PBE0-D3(BJ) run on gaseous EtCpH, EtCpH: 1-ethylcyclopentadiene finished: minimum C-H distance = 1.080 Å, longest C-H bond length = 1.10 Å, smallest C-C internuclear separation = 1.340 Å, max. C-C bond length = 1.52 Å
PBE0-D3(BJ) run on gaseous CH3C(CH2)NCCH2 finished: minimum C-H distance = 1.080 Å, longest C-H bond length = 1.09 Å, smallest C-C internuclear separation = 1.310 Å, max. C-C bond length = 1.49 Å, minimum C-N distance = 1.220 Å, longest C-N bond length = 1.41 Å
ωB97X-D3(BJ) run on gaseous tBuI⁻, doublet, in loosely held pieces, anion of: tert-butyl iodide finished: shortest C–H interatomic distance = 1.103 Å, shortest C-C distance = 1.498 Å
PBE0-D3(BJ) run on gaseous cyclo[C(CH2CH3)CH2CH2CH2CH] finished: minimum C-H distance = 1.080 Å, longest C-H bond length = 1.10 Å, smallest C-C internuclear separation = 1.330 Å, max. C-C bond length = 1.54 Å
PBE0-D3(BJ) run on gaseous SiI3OCH(CH3)2 finished: minimum C-H distance = 1.090 Å, longest C-H bond length = 1.10 Å, C-C distance = 1.51 Å, d(C-O) = 1.44 Å, d(Si-O) = 1.61 Å, minimum Si-I distance = 2.420 Å
ωB97X-D3(BJ) run on gaseous CH2FBr⁻, doublet, in loosely held pieces, anion of: bromofluoromethane finished: shortest C–H interatomic distance = 1.088 Å, C–F interatomic distance = 1.358 Å, C–Br interatomic distance = 3.680 Å
PBE0-D3(BJ) run on gaseous CH3NCH2 finished: minimum C-H distance = 1.090 Å, longest C-H bond length = 1.10 Å, minimum C-N distance = 1.260 Å, longest C-N bond length = 1.44 Å
ωB97X-D3(BJ) run on gaseous nPrCOOH⁺, doublet, rearranged, cation of: butyric acid finished: shortest C–H interatomic distance = 1.095 Å, shortest C-C distance = 1.490 Å, shortest C–O interatomic distance = 1.278 Å, shortest O–H interatomic distance = 0.980 Å
PBE0-D3(BJ) run on gaseous CH2CHCCH finished: minimum C-H distance = 1.060 Å, longest C-H bond length = 1.09 Å, smallest C-C internuclear separation = 1.200 Å, max. C-C bond length = 1.42 Å
ωB97X-D3(BJ) run on gaseous CH3CCl3⁺, doublet, in loosely held pieces, cation of: 1,1,1-trichloroethane finished: shortest C–H interatomic distance = 1.089 Å, carbon–carbon distance = 1.467 Å, shortest C–Cl interatomic distance = 1.641 Å
PBE0-D3(BJ) run on gaseous SiI3N(C(CH3)(NCH(CH3)2))(CH(CH3)2) finished: minimum C-H distance = 1.080 Å, longest C-H bond length = 1.09 Å, smallest C-C internuclear separation = 1.480 Å, max. C-C bond length = 1.52 Å, minimum C-N distance = 1.300 Å, longest C-N bond length = 1.45 Å
PBE0-D3(BJ) run on gaseous cyclo[C(CH3)(SiCl3)CHCHCHCH] finished: minimum C-H distance = 1.080 Å, longest C-H bond length = 1.09 Å, smallest C-C internuclear separation = 1.350 Å, max. C-C bond length = 1.53 Å, d(Si-C) = 1.89 Å, minimum Si-Cl distance = 2.030 Å